Calculated properties

F at the Mo/SiO₂ coincidence phase boundary, (110) plane of Mo against the O-terminated (0001) plane of α-quartz SiO₂, most stable interstitial site, solute density one per 1.19 nm², cells matched 17:6 at the surfaces, in-plane twist 4.7°, SiO₂ strains -0.9% and -4.3% by r2SCAN meta-GGA (remark: not checked against measurements; an idealized interface, with no sites tried inside the SiO2; the partner has distorted) → segregation energy ΔE_seg from a bulk Mo substitutional site (negative if bound) -4.66 eV
Al(N(CH₃)₂)2Cl → Al(N(CH₃)₂)Cl + N(CH₃)₂ (all species adsorbed, RuAl(100), Al termination) by r2SCAN+rVV10//rev-vdW-DF2 (remark: this method puts whole depositions too far uphill) → reaction energy E_rxn, non-interacting separate adsorbates 1.07 eV